Calculations on an O atom (bonded to 2 Si at 1.60 Å with an angle of 164°; 5.5 Å from the defect's centre; 3.6 Å into the amorphous SiO2 from the interface) at interstitial H (charge +1; 4.8 Å into the amorphous SiO2 from the interface) in a stack of SiO2/Si0.5Ge0.5(001) stack with the Si0.5Ge0.5 coherently strained to silicon with PBEsol ΔSCF on HSE06 geometries (remark: atoms' shifts narrowly missed their lab check; one small model of the interface; the alloy is an ordered stand-in) yield a ΔBE(O 1s) vs. the interior mean of defect-free amorphous SiO2 of 0.45 eV, an initial-state term of the O 1s XPS chemical shift, measured from the mean peak position within the amorphous SiO2 layer of the model without the defect of 0.49 eV and a final-state shift ΔE_FS(O 1s) vs. the mean line inside a-SiO2 without the defect of -0.04 eV.

With HSE06 ΔSCF on r²SCAN geometries, we obtain for an O atom (neighbours In at 2.07 Å (which has 5 O), In at 2.07 Å (5 O), In at 2.12 Å (5 O); 2.74 Å from the defect) at an O vacancy (charge +2; the missing O was bonded to 1 In, 1 Ga and 1 Zn; nearest metals Zn at 2.4 Å, Ga at 2.7 Å, In at 2.8 Å, Zn at 3.2 Å and Zn at 3.3 Å) in amorphous In-Ga-Zn-O (In:Ga:Zn = 5:1:6) (remark: not checked against measurements; a learned potential made the glass; without the cell's charged background, about 0.2 eV higher per unit of positive charge) an O 1s chemical shift in binding energy, referenced to the average of all O sites in the defect-free film of -0.04 eV.

With r²SCAN ΔSCF on HSE06 geometries, we obtain for an O atom (bonded to 1 Al at 1.81 Å and 2 Hf at 1.99 to 2.16 Å; 0.8 Å into the amorphous HfO2 from the SiO2/HfO2 interface nearest the channel's lower face) in a stack of Si(001) channel with Al-doped HfO2/SiO2 as gate dielectric (remark: atoms' shifts narrowly missed their lab check; one small model of the interface; a final state kept from drawing electrons into an empty level; includes this model's interface dipole) an O 1s core-electron binding-energy shift ΔE_b against the interior average of the amorphous SiO2 on the top face of the channel of -0.81 eV.

With PBEsol ΔSCF on HSE06 geometries, we obtain for an O atom (bonded to 2 Si at 1.65 to 1.66 Å with an angle of 148°; 1.7 Å from the defect's centre; 0.1 Å into the Si0.75Ge0.25 from the Si0.75Ge0.25/SiO2 interface at the channel's upper face) at a Si dangling bond (backed by one Ge, one O and one Si) (charge 0; spin moment 1 μB; 0.6 Å into the Si0.75Ge0.25 from the Si0.75Ge0.25/SiO2 interface at the channel's upper face) in a stack of HfO2/SiO2 on strained Si0.75Ge0.25(001) with the in-plane lattice constant of Si (remark: atoms' shifts narrowly missed their lab check; one small model of the interface; the alloy is an ordered stand-in; the mean of any spin-split line; includes this model's interface dipole) a shift in the oxygen 1s binding energy from its average in the interior of the amorphous SiO2 on the channel's upper face in the structure without the defect of -1.14 eV.

With r²SCAN ΔSCF on HSE06 geometries, we obtain for an O atom (bonded to 2 Si at 1.62 to 1.63 Å with an angle of 125°; 5.4 Å into the amorphous Si4O5N2 from the interface) in a stack of Si4O5N2 on Si(001) (remark: atoms' shifts narrowly missed their lab check; one small model of the interface) an O 1s XPS peak shift towards higher binding energy from the average position inside the amorphous Si4O5N2 of -0.09 eV.

With r²SCAN ΔSCF on r²SCAN+rVV10 geometries, we obtain for an O atom (bonded to C, and to 2 Mo of the surface) of intact adsorbed hexafluoroacetylacetone (enol) on clean Mo(110) surface (coverage 0.89 per nm²) (remark: not checked against measurements) a core-level O 1s binding-energy shift (relative to O bonded to C in gaseous Hhfac, after adding the adsorbate-free surface's work function) of -2.88 eV, an initial-state part of the O 1s shift (relative to O bonded to C in gaseous Hhfac, after adding the adsorbate-free surface's work function) of 0.23 eV and a final-state (screening) part of the O 1s shift (relative to O bonded to C in gaseous Hhfac, after adding the adsorbate-free surface's work function) of -3.11 eV.

Calculations on an O atom (neighbours Ga at 1.88 Å (which has 4 O), In at 2.12 Å (5 O), In at 2.18 Å (5 O); 2.89 Å from the defect) at an O vacancy (charge +2; the missing O was bonded to 3 In; nearest metals In at 2.3 Å, In at 2.4 Å, In at 3.0 Å, Ga at 3.5 Å and In at 3.6 Å) in low-density non-crystalline InGaZnO4 (mass density 5.53 g/cm³) with LAK ΔSCF on r²SCAN geometries (remark: not checked against measurements; a learned potential made the glass; includes a lasting rearrangement of the glass; without the cell's charged background, about 0.2 eV higher per unit of positive charge) yield an O 1s chemical shift in binding energy, referenced to the average of all O sites in the defect-free film of -0.16 eV.

Calculations on an O atom (bonded to 4 Al at 1.80 to 2.04 Å; 4.4 Å from the defect's centre; 4.1 Å into the amorphous Al2O3 from the interface) at an O vacancy (charge +2; 3.1 Å into the amorphous Al2O3 from the interface) in a stack of amorphous ZrO2/amorphous Al2O3 heterostructure with r²SCAN ΔSCF on HSE06 geometries (remark: atoms' shifts narrowly missed their lab check; one small model of the interface; includes a wider rearrangement of the stack; atoms move off their sites; the defect has rebonded away from its first site; includes this model's interface dipole; not converged with the cell's size) yield a ΔBE(O 1s) vs. the interior mean of defect-free amorphous ZrO2 of 2.23 eV.

Calculations on an O atom (neighbours Ga at 1.91 Å (which has 4 O), Ga at 1.98 Å (4 O), In at 2.23 Å (5 O), In at 2.27 Å (5 O)) in amorphous In-Ga mixed oxide with a molar In-to-Ga ratio of 3:1 (defect-free, quenched sample 1) with LAK ΔSCF on r²SCAN geometries (remark: not checked against measurements; a learned potential made the glass) yield an O 1s chemical shift in binding energy, referenced to the average of all O sites in the defect-free film of 0.97 eV.

Calculations on O on Se's site next to interstitial H in 2H-WSe2 (P63/mmc) (2H polytype, at the measured lattice, charge +1, atom: O with 1 H at 0.97 Å and 3 W at 2.19 Å, part of the defect) with HSE06 ΔSCF on r²SCAN geometries (remark: such values missed their lab check) yield an O 1s XPS chemical shift vs. O on the Se site (q = 0) of 2.99 eV.

With HSE06 ΔSCF on r²SCAN geometries, we obtain for an O atom (neighbours In at 2.05 Å (which has 5 O), In at 2.12 Å (5 O), In at 2.13 Å (6 O)) in amorphous In-Ga-Zn-O (In:Ga:Zn = 2:1:1) (defect-free, quenched sample 6) (remark: not checked against measurements; a learned potential made the glass) an O 1s chemical shift in binding energy, referenced to the average of all O sites in the defect-free film of -0.26 eV.

With HSE06 ΔSCF on r²SCAN geometries, we obtain for an O atom (neighbours Ga at 1.87 Å (which has 4 O), Ga at 1.91 Å (4 O), In at 2.22 Å (6 O), In at 2.46 Å (6 O); 2.22 Å from the defect) at an O vacancy (charge +2; the missing O was bonded to 1 In and 2 Ga; nearest metals Ga at 2.0 Å, In at 2.1 Å, Ga at 2.3 Å, Zn at 2.7 Å and In at 3.4 Å) in amorphous In-Ga-Zn-O (In:Ga:Zn = 3:1:1) (remark: not checked against measurements; a learned potential made the glass; without the cell's charged background, about 0.2 eV higher per unit of positive charge) an O 1s chemical shift in binding energy, referenced to the average of all O sites in the defect-free film of 0.97 eV.